{"formula": "N-decorated Σ5 (210)[001] symmetric tilt GB in face-centred cubic Rh", "case": "interstitial, 3.1 solute atoms per nm²", "xc": "DFT (r2SCAN)", "shortest N-Rh distance [Å]": 2.01, "Bader charge of the N solute [e]": -0.89, "expansion normal to the boundary, relative to the clean one [Å]": 0.16}
{"formula": "the reaction AlH3* → AlH2* + H* on Al-terminated RuAl(100)", "xc": "optB88-vdW//rev-vdW-DF2", "remark": "this method puts whole depositions too far uphill", "reaction energy (each species adsorbed separately) [eV]": 0.33}
{"formula": "a parallel bilayer of InSe sliding from AbbA BccB to AbbA CaaC stacking", "case": "under a vertical pressure of 4 GPa, sites lettered from the bottom, anions in capitals", "xc": "r²SCAN+rVV10", "remark": "this method missed its lab check", "width of a shear domain wall (Frenkel-Kontorova model) [nm]": 1.96}
{"formula": "low quartz (SiO2)", "case": "P-vacancy pair (P_Si–Va_Si), charge -3, C1 symmetry, local vibrational mode: the highest of 2 found about its light atoms, mainly a stretch of O-P", "xc": "DFT (r2SCAN)", "remark": "further local modes may be missing", "share of the mode's kinetic energy (on an O 1.45 Å from the defect's P)": 0.54, "share of the mode's kinetic energy (on the defect's P)": 0.40, "angle of the motion from the c axis (for the defect's P) [degrees]": 34}
{"formula": "pair of neutral S and Ar atoms in vacuum", "case": "lowest electronic state found", "xc": "scalar-relativistic r²SCAN", "highest occupied orbital energy (2.8 Å apart) [eV]": -6.21, "highest occupied orbital energy (3 Å apart) [eV]": -6.28, "highest occupied orbital energy (3.25 Å apart) [eV]": -6.33}
{"formula": "tin-doped Hf0.5Zr0.5O2, monoclinic P21/c polymorph, 6.25% cation-site doping", "case": "clamped to the polar phase's (001) plane at -2% biaxial strain, in its own lowest orientation, one quasi-random Hf15Zr15Sn2O64 cell", "xc": "r²SCAN+rVV10", "effective coordination number of Sn": 6.4, "mean bond length of Sn [Å]": 2.091, "effective coordination number of Hf": 6.7, "mean bond length of Hf [Å]": 2.110, "effective coordination number of Zr": 6.6, "mean bond length of Zr [Å]": 2.121}
{"formula": "the gas-phase dissociative electron attachment e⁻ + GeMe(NH2) → GeMe⁻ + NH2", "xc": "ωB97M-V//ωB97X-D3(BJ)", "remark": "not checked against measurements", "thermochemical threshold energy at 0 K [eV]": 3.05}
{"formula": "amorphous Ga-Zn oxide (Ga:Zn = 1:2)", "case": "O atom (bonded to 3 Zn; to 4 Zn without the defect; 2.88 Å from the defect) at interstitial H (charge +1; as a hydroxyl; nearest metals Zn at 2.3 Å, Zn at 2.4 Å, Ga at 2.5 Å, Zn at 2.5 Å and Zn at 2.6 Å)", "xc": "LAK on r²SCAN geometries", "remark": "such values missed their lab check; a learned potential made the glass", "quadrupole coupling C_Q of ¹⁷O [MHz]": 3.62}
{"formula": "Si(100)-(2×1):H with one H on each dimer atom", "case": "etch step (*Si)2(*SiH)SiH + HF(g) + H2O(g) → (*Si)2(*SiH)SiF + H2(g) + H2O(g) (HF replacing H, with H2O as the proton's relay), 1.18 nm² cell", "xc": "ωB97M-V//r²SCAN+rVV10 with a CCSD(T) cluster correction", "remark": "r2SCAN+rVV10 missed its lab check on barriers", "activation barrier (from the adsorbed state) [eV]": 1.48, "transition-state energy (relative to the separated reactants) [eV]": 0.83, "reverse barrier (from the adsorbed products) [eV]": 2.16, "overall barrier (largest rise from any state to a later one, desorption included) [eV]": 1.48}
{"formula": "homonuclear pair of neutral vanadium atoms in isolation", "case": "lowest electronic state found", "xc": "scalar-relativistic r²SCAN", "energy of the next electron configuration found above the lowest (0.2 Å apart) [eV]": 0.03, "energy of the next electron configuration found above the lowest (0.25 Å apart) [eV]": 0.39, "energy of the next electron configuration found above the lowest (0.4 Å apart) [eV]": 0.52, "energy of the next electron configuration found above the lowest (0.45 Å apart) [eV]": 0.03, "energy of the next electron configuration found above the lowest (0.5 Å apart) [eV]": 0.51, "energy of the next electron configuration found above the lowest (0.6 Å apart) [eV]": 0.81}
{"formula": "Ba", "sg": "#225", "case": "r2SCAN structure", "xc": "r²SCAN + Boltzmann transport with a constant relaxation time", "remark": "this method missed its lab check on Hall coefficients for a constant mean free path; the lattice has imaginary phonons at 295 K in one or more functionals", "ordinary weak-field Hall coefficient at 295 K (negative if electron-like) [×10⁻¹⁰ m³/C]": 45.0}
{"formula": "bilayer PtS2 in antiparallel alignment as it slides from the AbC AcB to the AbC BaC configuration", "case": "at -4% biaxial strain, sites lettered from the bottom, anions in capitals", "xc": "r²SCAN+rVV10", "remark": "not checked against measurements", "energy of a shear domain wall (Frenkel-Kontorova model) [eV/nm]": 0.774, "energy of a tensile domain wall (Frenkel-Kontorova model) [eV/nm]": 1.355, "width of a tensile domain wall (Frenkel-Kontorova model) [nm]": 6.17}
{"formula": "gas-phase dissociation RuCp(allyl)(CO)⁻ (rearranged) → Ru(allyl)(CO) + Cp⁻", "xc": "ωB97M-V//ωB97X-D3(BJ)", "remark": "not checked against measurements; the ion is at best metastable", "dissociation energy at 0 K [eV]": 2.40}
{"formula": "HF-adsorbed fluorinated w-ZnO(10-10) (rearranged, with surface F, 3.0 HF/nm²)", "case": "removal of one surface atom as H2O(g), 1.34 nm² cell", "xc": "HSE06//r²SCAN+rVV10", "remark": "not checked against measurements; a rebuilt layer, which a real surface needn't reach; an upper bound", "removal energy (at the easiest site found, with any ligands taken from the surface) [eV]": 1.88}
{"formula": "a-TiO2 slab with 4.1 surface OH per nm²", "case": "acetic acid adsorbed, 1.46 nm² cell", "xc": "transition-state theory on optB88-vdW//r²SCAN+rVV10", "remark": "not checked against measurements; one patch of a glass that a learned potential made", "Arrhenius activation energy of molecular desorption (250 °C) [eV]": 1.19, "log10 of the rate constant of molecular desorption in s⁻¹ (150 °C)": 3.9, "log10 of the rate constant of molecular desorption in s⁻¹ (250 °C)": 6.6, "log10 of the rate constant of molecular desorption in s⁻¹ (350 °C)": 8.5, "log10 of the rate constant of molecular desorption in s⁻¹ (450 °C)": 9.8}
{"formula": "the gas-phase insertion MoH2Cp2 + SiH2 → MoH(SiH3)Cp2", "xc": "transition-state theory with Eckart tunneling on r²SCAN-D4//ωB97X-D3(BJ)", "remark": "the same calculation in ωB97M-V missed its lab check on rates; in ωB97M-V at 300 °C it's limited by collisions, so only an upper bound; overstated, as the saddle lies below the reactants; may be far slower at low pressure", "log10 of the rate constant in cm³ molecule⁻¹ s⁻¹ (100 °C, high-pressure limit)": -9.4, "log10 of the rate constant in cm³ molecule⁻¹ s⁻¹ (200 °C, high-pressure limit)": -9.3, "log10 of the rate constant in cm³ molecule⁻¹ s⁻¹ (300 °C, high-pressure limit)": -9.3, "log10 of the rate constant in cm³ molecule⁻¹ s⁻¹ (400 °C, high-pressure limit)": -9.2}
{"formula": "a shorted capacitor of polar (Pca21) Hf0.5Zr0.5O2 (001) between Si-ended CoSi2(001) electrodes", "case": "8 cation planes thick, ordered alloy, fluorite-type CoSi2 strained to fit the film, abrupt single-domain model, polarization counted from cubic fluorite, with 1 O removed for each outermost cation at its top interface, polarized away from the top interface", "xc": "TASK on r²SCAN+rVV10 geometries", "remark": "the same calculation in HSE06 missed its lab check; the electrode is strained by up to 5.1%", "electron barrier (interface that the polarization points away from) [eV]": 1.89, "electron barrier (interface that the polarization points toward) [eV]": 1.90, "hole barrier (interface that the polarization points away from) [eV]": 3.45, "hole barrier (interface that the polarization points toward) [eV]": 3.43}
{"formula": "abstraction NbF5(g) + CH3(g) → NbF4(g) + CH3F(g)", "xc": "transition-state theory with Eckart tunneling on PBE0-D3(BJ)//ωB97X-D3(BJ)", "remark": "not checked against measurements", "log10 of the rate constant in cm³ molecule⁻¹ s⁻¹ (100 °C, high-pressure limit)": -24.7, "log10 of the rate constant in cm³ molecule⁻¹ s⁻¹ (200 °C, high-pressure limit)": -22.1, "log10 of the rate constant in cm³ molecule⁻¹ s⁻¹ (300 °C, high-pressure limit)": -20.4, "log10 of the rate constant in cm³ molecule⁻¹ s⁻¹ (400 °C, high-pressure limit)": -19.2}
{"formula": "B2O3 model cluster B(OH)2-OB(OH)2 at the second transition state of its boron–oxygen bond scission by H3PO4 in aqueous medium", "case": "3 further explicit waters, etchant at 1 mol/L, associative path; at this point: H transfer", "xc": "ωB97M-V/SMD//B3LYP-D4", "B-O Wiberg bond order (bond to the leaving group)": 0.57, "intrinsic atomic orbital charge on the central B [e]": 0.89, "intrinsic atomic orbital charge on the leaving O [e]": -0.68}
{"formula": "4H-SiC(0001), with one H on each top Si atom, after adsorbing 6.1 HF per nm²", "case": "0.98 nm² cell", "xc": "HSE06//r²SCAN+rVV10", "remark": "a rebuilt layer, which a real surface needn't reach; on the hexagonally stacked one of this polytype's two terraces; r2SCAN+rVV10 missed its lab check on level shifts", "highest occupied level of the slab's upper half (relative to vacuum) [eV]": -7.71, "lowest unoccupied level of the slab's upper half (relative to vacuum) [eV]": -3.89}
{"formula": "(0001) face of beta-Si3N4 carrying 6.0 NH2 and 6.0 NH groups per square nanometer", "case": "etch step (*N)2(*NH)SiF + PF5(g) → (*N)2SiF2···*NH(PF4) (PF5 adding across the Si-N back bond (to *NH)), 1.50 nm² cell", "xc": "r²SCAN+rVV10", "remark": "other bonds change too; the saddle covers only a later part of the step", "theoretical gap of the thin slab with its surface states (at the transition state) [eV]": 2.35}
{"formula": "gaseous PtBr", "case": "name: platinum monobromide", "xc": "ωB97M-V without VV10//ωB97X-D3(BJ)", "dipole moment [D]": 3.72}
{"formula": "YSi", "sg": "#63", "case": "Cl interstitial", "xc": "r²SCAN + defect scattering theory", "remark": "not checked against measurements", "residual resistivity in the dilute limit (averaged over directions) [μΩ cm per at.%]": 37.2, "residual resistivity in the dilute limit (along a) [μΩ cm per at.%]": 60.9, "residual resistivity in the dilute limit (along b) [μΩ cm per at.%]": 40.9, "residual resistivity in the dilute limit (along c) [μΩ cm per at.%]": 9.65}
{"formula": "pair of neutral Ne and Fe atoms in vacuum", "case": "lowest electronic state found, spin-unrestricted", "xc": "scalar-relativistic LDA", "remark": "unlike r2SCAN's", "net number of unpaired spins (0.25 Å apart)": 0.00, "net number of unpaired spins (1.3 Å apart)": 2}